Simulation summary

## cubic Hf-Ti-Fe-Ir compound HfTiFeIr (space group No. 216)
r²SCAN results
net spin moment: 0.24 Bohr magnetons per atom

## trigonal lithium rhenium bromide Li2ReBr6 (space group No. 162)
GGA-PBEsol results
remark: not the ground state
net spin moment: 0.33 Bohr magnetons per atom

## hexagonal V-Al compound VAl5(10-10) (space group No. 182), d_slab = 8.4 Å
r²SCAN+D3(BJ) results
net spin moment: 0.29 Bohr magnetons per atom

## monoclinic Fe-Pt-Co-Ni compound Fe3Pt5CoNi (space group No. 6)
r²SCAN results
net spin moment: 1.47 Bohr magnetons per atom

## rhombohedral Co-Ni-Cu compound CoNiCu2(11-20) (space group No. 160), d_slab = 3.7 Å
r²SCAN results
net spin moment: 0.67 Bohr magnetons per atom

## tetragonal Ta-Mn-Fe compound Ta2MnFe(110) (space group No. 123), d_slab = 6.4 Å
HSE results
net spin moment: 0.70 Bohr magnetons per atom

## cubic calcium nickel oxide Ca2NiO4 (space group No. 227)
PBEsol+SOC results
net spin moment: 0.57 Bohr magnetons per atom

## tetragonal magnesium manganese silicide MgMnSi(100) (space group No. 129), d_slab = 7.6 Å
LDA results
net spin moment: 0.76 Bohr magnetons per atom

## cubic Ba2PoMnO6 (space group No. 225)
GGA-PBEsol results
remark: not the ground state
net spin moment: 0.30 Bohr magnetons per atom

## monoclinic Hf-Co-Ni compound Hf2CoNi6 (space group No. 12)
BLYP results
net spin moment: 0.07 Bohr magnetons per atom

## tetragonal Cs2IrFCl5(100) (space group No. 107), d_slab = 7.1 Å
HSE results
net spin moment: 0.11 Bohr magnetons per atom

## monoclinic manganese vanadium sulfide MnV2S6 (space group No. 12)
rVV10 results
net spin moment: 0.09 Bohr magnetons per atom

## Ti2Mn3Si (space group P63/mmc), (10-10) surface, 4.1 Å film
PBEsol+SOC results
net spin moment: 0.61 Bohr magnetons per atom

## rhombohedral Co-Cu-Al compound CoCu5Al(11-20) (space group No. 160), d_slab = 3.8 Å
r²SCAN+rVV10 results
net spin moment: 0.28 Bohr magnetons per atom

## monoclinic cobalt indium oxide Co3In2O8 (space group No. 12)
LDA results
remark: doubtful: the smearing may have much effect on the result
net spin moment: 0.08 Bohr magnetons per atom

## cubic potassium manganese chloride K2MnCl6 (space group No. 225)
LDA results
net spin moment: 0.33 Bohr magnetons per atom